Computed values

DFT (PBEsol) gives the band of the O-H stretch of weakly hydrogen-bonded OH bonded to Si (the lower in wavenumber of 2 such; 2 modes per cell) at the reacting site before the step O-H* + SiMe3Cl → O-SiMe2Cl* + CH4 on α-cristobalite SiO2(101) with 4.9 single silanols per nm² (1.6 nm² cell) an avg. bond length (stretching bonds) of 0.985 Å.